First-principles data

PBEsol run on tungsten(III) chloride (R-3c, #167) (remark: doubtful: a missing or small moment may come from starting with too little spin, or none) finished: lowest zone-center optical phonon frequency (negative if imaginary) = 101.9 cm⁻¹